| Formula | Symmetry | System | Functional | Remark | Result |
|---|---|---|---|---|---|
| Al(C₂H₅)₃ + RuF₅ → Al(C₂H₅)₃F + RuF₄ reaction with all species adsorbed on Al/Ru-terminated RuAl(110) | - | - | harmonic transition-state theory on optB88-vdW//rev-vdW-DF2 | the same calculation in rev-vdW-DF2 missed its lab check on barriers; further bonds break past the saddle | common logarithm of the rate constant of the forward reaction in s⁻¹ per site, at 200 °C and unit coverages 6.4; common logarithm of the rate constant of the forward reaction in s⁻¹ per site, at 300 °C and unit coverages 7.4; common logarithm of the rate constant of the forward reaction in s⁻¹ per site, at 400 °C and unit coverages 8.0 |
| amorphous oxide with a metal composition of In:Ga:Zn = 1:4:1 | - | Ga atom (bonded to 5 O at 1.86 to 2.04 Å) (the higher in coupling of 2 such), quenched, defect-free, sample ID 4 | DFT (r2SCAN) | such values missed their lab check; a learned potential made the glass | quadrupole interaction constant C_Q of the ⁷¹Ga nucleus 21.7 MHz; EFG tensor asymmetry 0.64 |
| alpha-Al₂O₃ | - | B atom occupying an O lattice site (BO) | r2SCAN with HSE06 band edges | - | ZPL (e⁻ capture at q = +3) 4.18 eV; relaxation energy E_rel (electron capture, initial charge +3) 3.11 eV |
| amorphous indium silicon zinc oxide (In:Si:Zn = 3:1:2 in atomic ratio) with interstitial hydrogen | - | 145-atom model no. 6, E_F = E_CBM, chemical potential from ½H₂ | DD-PBE0 | a learned potential made the glass; not checked against measurements | formation energy E^f[X^q] of the lowest-energy site, q = +1 -0.47 eV; formation energy at the energetically preferred site for net charge -1, taking only the hydride form for the -1 state 0.04 eV |
| amorphous oxide with a metal composition of In:Ga:Zn = 2:1:3 | - | O atom (bonded to 1 Ga and 3 Zn; to 1 In, 1 Ga and 2 Zn without the defect; 1.94 Å from the defect) at an O vacancy with two H 3.6 and 3.9 Å away (charge +2; as one H on metal and a hydroxyl; the missing O was bonded to 1 In and 3 Zn; the metals nearest to the vacant site are Zn at 1.7 Å, Zn at 2.2 Å, Zn at 2.2 Å, In at 2.5 Å and Zn at 3.0 Å) | LAK on r2SCAN geometries | such values missed their lab check; a learned potential made the glass | oxygen-17 quadrupolar coupling C_Q 2.12 MHz |
| interstitial H near the interface of nitrided SiO2 on Si0.75Ge0.25(110) strained to Si | - | z = 5.1 Å into a-SiO₂ (z = 0 at interface 2), nearest bonded atoms 1 O at q = +1 and 1 Si at q = -1 | TASK | one site in one model; its depth differs with its charge; the same calculation in HSE06 missed its lab check | ε(+1/-1) − E_VBM, Si₀.₇₅Ge₀.₂₅ 0.08 eV |
| ordered AlSb₀.₅As₀.₅ | P-4m2 | Ni interstitial (Niᵢ), ordered phase of the alloy | G0W0 from r2SCAN + r2SCAN+rVV10 relaxation energies | a lower state may be missing; spin-orbit coupling matters here, and is left out; less sure for a partly filled d or f shell; not converged with the cell's size; not checked against measurements | (+/0) charge transition level above the VBM 0.45 eV |
| amorphous In-Zn oxide (In:Zn = 1:2) | - | In atom (bonded to 5 O; 3.52 Å from the defect) at interstitial H (charge -1; as a hydroxyl; nearest metals Zn at 2.5 Å, Zn at 2.6 Å, Zn at 2.7 Å, Zn at 2.8 Å and Zn at 2.9 Å) | DFT (r2SCAN) | not checked against measurements; a learned potential made the glass; it may ionize in a larger cell; metals trap two of the electrons, and in HSE06 such forms are almost never as stable as charge +1; includes a lasting rearrangement of the glass; without the cell's charged background, about 0.2 eV higher per unit of positive charge; with the core hole its sign may differ | initial-state ΔBE(In 1s) vs. the In mean in the defect-free film 0.32 eV; defect-induced initial-state shift in the In 1s binding energy of the same atom -0.03 eV |
| amorphous Ga-Zn-O with Ga:Zn = 5:1 | - | O atom (neighbours Ga at 1.86 Å (which has 4 O), Ga at 1.90 Å (4 O), Ga at 1.94 Å (3 O); 2.88 Å from the defect) at an O vacancy with one H 2.2 Å away (charge -1; as H on metal; the missing O was bonded to 2 Ga and 1 Zn; the metals nearest to the vacant site are Ga at 1.6 Å, Ga at 1.7 Å, Zn at 2.4 Å, Ga at 3.0 Å and Ga at 3.1 Å) | LAK ΔSCF on r2SCAN geometries | not checked against measurements; a learned potential made the glass; metals trap two of the electrons; without the cell's charged background, about 0.2 eV higher per unit of positive charge | O 1s core-level shift (CLS) from the mean O binding energy in the pristine film 0.45 eV |
| amorphous In-Ga-Zn oxide (In:Ga:Zn = 1:2:1) | - | O atom (bonded to 1 In and 2 Ga; 3.74 Å from the defect) at interstitial H (charge -1; as H on metal; nearest metals In at 1.7 Å, Ga at 1.8 Å, Ga at 2.5 Å, Zn at 3.1 Å and Ga at 3.4 Å) | LAK on r2SCAN geometries | such values missed their lab check; a learned potential made the glass; usually not the lowest form at this charge; includes a lasting rearrangement of the glass | oxygen-17 quadrupolar coupling C_Q 3.67 MHz |
| transition state of the gas-phase ligand exchange PtH2(MeCp)(CH3) + AlH3 → PtH3(MeCp) + AlH2(CH3) | - | step 2 of the 2-step path with 2S+1 = 1 | ωB97X-D3(BJ) | - | Pt–C distance (bond broken in the reaction) 2.35 Å; Pt-C Mayer bond order (bond broken by the reaction) 0.31; Al–H distance (bond broken in the reaction) 2.13 Å; Al-H Mayer bond order (bond broken by the reaction) 0.15; d(Pt–H) for the bond formed by the reaction 1.57 Å; Mayer bond index of the Pt-H bond that the reaction creates 0.74 |
| free-standing 2H-MoSe₂ monolayer with Ga at the Mo site | - | - | r2SCAN+rVV10 | such values missed their lab check | (+/0) charge transition level above the VBM -0.10 eV; (+/0) charge transition level below the CBM 1.67 eV; ε(+1/0) − E_vac -5.68 eV; (0/-) charge transition level above the VBM 0.97 eV; (0/-) charge transition level below the CBM 0.60 eV; ε(0/-1) − E_vac -4.61 eV |
| amorphous oxide with a metal composition of In:Ga:Zn = 1:1:4 | - | O atom (neighbours Zn at 1.89 Å (which has 3 O), Zn at 1.95 Å (4 O), Zn at 1.99 Å (4 O), Zn at 2.19 Å (4 O); 2.89 Å from the defect) at an O vacancy with one H 2.2 Å away (charge 0; as H on metal; the missing O was bonded to 4 Zn; the metals nearest to the vacant site are Zn at 1.5 Å, Zn at 2.3 Å, Zn at 2.9 Å, Zn at 3.1 Å and Zn at 3.2 Å) | LAK on r2SCAN geometries | not checked against measurements; a learned potential made the glass; it may ionize in a larger cell; this form is never the stable one in HSE06 | ¹⁷O a_iso -47.0 MHz; ¹⁷O hyperfine principal value (smallest in magnitude) -38.9 MHz; ¹⁷O hyperfine coupling A_yy (intermediate-magnitude principal value) -39.4 MHz; principal ¹⁷O HFCC (largest in magnitude) -62.9 MHz |
| α-cristobalite SiO2(101) with 4.9 single silanols per nm² | - | reaction O-AlMe(OH)* + H2O → O-Al(OH)2* + CH4 (co-reactant's ligand exchange; following O-H* + AlMe3 → O-AlMe2* + CH4 and then O-AlMe2* + H2O → O-AlMe(OH)* + CH4; the grafted Al is bonded to one O and one OH of the surface), 1.63 nm² cell | r2SCAN+rVV10 | this method missed its lab check on barriers | E_a (from the adsorbed state) 1.32 eV; energy of the activated complex with the isolated reactants taken as zero 0.21 eV; activation barrier for the reverse reaction, starting from the adsorbed products 1.77 eV |
| gaseous Al2(C8H15N2)2(Et)4 in the saturated vapor over solid Al2(C8H15N2)2(Et)4 (C8H15N2 has SMILES CCC(C)N=C1CCC[N-]1) | - | molecular crystal, SG P21/c, 2 f.u./primitive cell | PBE0-D4//rev-vdW-DF2 | the same calculation in rev-vdW-DF2 missed its lab check on differences between like compounds; melting and decomposition are ignored; this method overstates metal-organics' vapor pressures, on average over tenfold | mole fraction at the temperature giving a vapor pressure of 1 Torr 0.0062 |
| beta-N₄Si₃ | - | Ir interstitial (Irᵢ), charge -2, spin 1/2, about C3h symmetry, nucleus: Si with 4 N at 1.78 to 1.86 Å and 1 Ir at 2.45 Å, 2.45 Å from the atom with the most spin, mean of 3 alike | DD-PBE0 on HSE06 geometries | this charge is never the stable one | integrated spin magnetization in the atom's Voronoi volume 0.043 electrons |
| zinc blende AsB | - | Si–C defect pair (SiB–CAs), charge 0, C3v symmetry, local vibrational mode: the 7th highest of 9, 2-fold degenerate, in a phonon gap | DFT (r2SCAN) | - | mode kinetic energy fraction on the defect Si 0.54; mode kinetic energy fraction on the defect C 0.10; mode KE fraction on one B at 1.72 Å from defect C (max. of 3 values) 0.07; 2nd highest kinetic energy distribution (KED) fraction among the 3 boron atoms 1.72 Å from the defect's carbon 0.07; 3rd largest fractional contribution to the mode kinetic energy among the 3 B neighbors 1.72 Å away from the C of the defect 0.07; proportion of the vibrational mode's kinetic energy carried by an As neighbour 2.33 Å away from the Si of the defect (greatest share of 3 such neighbours) 0.04 |
| the reaction TiCpCl3* + H* → TiCl3* + CpH* on Si/Ti-terminated Ti5Si3(0001) | - | - | harmonic transition-state theory on optB88-vdW//rev-vdW-DF2 | the same calculation in rev-vdW-DF2 missed its lab check on barriers; the program warned about an electronic state; a much lower path may exist; DFT didn't follow the whole path | common logarithm of the rate constant of the forward reaction in s⁻¹ per site, at 200 °C and unit coverages -14.0; common logarithm of the rate constant of the forward reaction in s⁻¹ per site, at 300 °C and unit coverages -9.2; common logarithm of the rate constant of the forward reaction in s⁻¹ per site, at 400 °C and unit coverages -5.8; log₁₀(k_−1/s⁻¹), reverse step, per site with θ = 1 for each reacting adsorbate, T = 300 °C -11.6 |
| N₂H₄* → NH₂NH* + H* on acac-precovered Ru(10-15) (1.8 acac/nm²) | - | 1.69 nm² cell, acac: acetylacetonate | optB88-vdW//rev-vdW-DF2 | the same calculation in rev-vdW-DF2 missed its lab check on clean surfaces' barriers | forward activation barrier from the adsorbed reactant 0.94 eV; E_a of the reverse step, with the products adsorbed apart as the reference 1.00 eV |
| the reaction Si2Cl6* → SiCl2SiCl3* + Cl* on Ni/Si-terminated NiSi(111) precovered with 1.7 CH2CHCH2 per nm² | - | 1.16 nm² cell | harmonic transition-state theory on RPBE//rev-vdW-DF2 | may be too fast, as any rise to the separated fragments isn't counted | log10(reaction probability per collision from the gas) at 300 °C, site blocking by the layer ignored -18.7 |
| CHC(O)CHCO* + O* -> CC(O)CHCO* + OH* on Rh (100) | - | - | harmonic transition-state theory on RPBE//rev-vdW-DF2 | - | common logarithm of the rate constant of the forward reaction in s⁻¹ per site, at 200 °C and unit coverages 3.2; common logarithm of the rate constant of the forward reaction in s⁻¹ per site, at 300 °C and unit coverages 4.8; common logarithm of the rate constant of the forward reaction in s⁻¹ per site, at 400 °C and unit coverages 6.0; log₁₀(k_−1/s⁻¹), reverse step, per site with θ = 1 for each reacting adsorbate, T = 300 °C 1.8 |
| β-Ga₂O₃(010) without adsorbates | - | reaction NH3 → NH2* + H* (dissociative adsorption), surface cell area 1.37 nm² | ωB97M-V//r2SCAN+rVV10 | not checked against measurements | adsorption energy before reaction, E(adsorbed) − E(separated) -1.96 eV; reaction energy from separated reactants to product -2.58 eV; product energy referenced to the separated reactants, at the energetically preferred site found -2.90 eV |
| aqueous reaction HfF₃-OSi(OH)₃ + H₃PO₄ (Hf–O cleavage, Hf silicate cluster model) | - | with 3 extra explicit water molecules and 1 M etchant, route where the new group first attaches to the metal | ωB97M-V/SMD//B3LYP-D4 | this method missed its lab check; the change with temperature is unreliable; the metal has fewer neighbors than in many solids, so may react far more easily than its film; the metal may hold too few waters; ωB97M-V's barriers on metals are below measured ones; forms with a further bridge, which can be much lower, were left out | ΔG‡(80 °C, largest rise from reactants or any earlier minimum) 36.8 kJ/mol; log₁₀(k_TST/s⁻¹) per bond (80 °C, [etchant] = 1 M) 7.4; ΔG‡(160 °C, largest rise from reactants or any earlier minimum) 38.3 kJ/mol; log₁₀(k_TST/s⁻¹) per bond (160 °C, [etchant] = 1 M) 8.3 |
| In-As bond breaking by acid hydrolysis (H₃O⁺, aqueous) in the In(OH)₂(H₂O)-AsH₂ cluster model of InAs | - | 2 additional explicit water molecules, 1 M etchant, hydrolysis | LC-ωPBE-D3(BJ)/SMD//B3LYP-D4 | this method missed its lab check; the metal has fewer neighbors than in many solids, so may react far more easily than its film; the metal may hold too few waters; ωB97M-V's barriers on metals are below measured ones | ΔG‡(25 °C, largest rise from reactants or any earlier minimum) 81.9 kJ/mol; log₁₀(k_TST/s⁻¹) per bond (25 °C, [etchant] = 1 M) -1.6 |